Computed values

crystal; symmetry; method; result
Ag2 Cl2 I1 Tl1; P21/m; r2SCAN+rVV10; "occupied I 5p band center relative to the valence band maximum -2.01 eV; per-atom electron population of the occupied Cl(3p) states 5.5; occupied Cl 3p band center relative to the valence band maximum -2.13 eV"
Y2NiRuAl; Imm2; DFT-r2SCAN; "intraband plasma frequency 3.29 eV; root mean square (RMS) electron velocity on the Fermi surface 3.66 ×10⁵ m/s; figure of merit ρ_0λ 18.5 ×10⁻¹⁶ Ω m²; plasma frequency along the direction where it is lowest 2.34 eV; Drude plasma energy (maximum over directions) 4.46 eV; ρλ product along the best axis 11.6 ×10⁻¹⁶ Ω m²"
Zn7Al3; C2/m; DFT-r2SCAN; "partial DOS of Zn 3d states at E_F per eV and Zn atom 0.011; partial DOS of Al 3p states at E_F per eV and Al atom 0.32"
Ag3 F7 Hg1; Cm; DFT-HSE06; calculated E_g (direct) 0.51 eV
CsNpSbO6; Imma; r2SCAN+U; "E_hull 0.0 meV atom⁻¹; ρ 6.36 g/cm^3"
Ga1 Ir1 Ti4; C2/m; DFT-r2SCAN; maximum ρλ over the transport axes 24.4 ×10⁻¹⁶ Ω m²
Al1 B1 Pt6 Sr2; R-3m; DFT-r2SCAN; "CIE 1976 lightness 79; CIELAB a* 2; b* coordinate in CIELAB colour space 3; colour coordinate C* (CIELAB) 4"
Hf3Rh4Al8; Fm-3m; DFT-r2SCAN; "stiffness coefficient c11 274 GPa; stiffness coefficient c12 110 GPa; stiffness coefficient c44 113 GPa"